First-principles data

r²SCAN with HSE06 band edges predicts that the point defect H$_\text{i}$ in La$_5$Li$_5$N$_{12}$Si$_4$ in P$\bar{4}$b2, #117 (in the growth that favours it most) (remark: further charges may be stable) has a formation energy ΔE$_f$ with the Fermi level at the center of the bandgap of 0.59 eV.
r²SCAN with HSE06 band edges predicts that the point defect H$_\text{i}$ in zinc beryllium oxide Zn$_3$BeO$_4$ in Pmn2$_1$, #31 (in the growth that favours it most) has a formation energy ΔE$_f$ with the Fermi level at the center of the bandgap of 0.89 eV.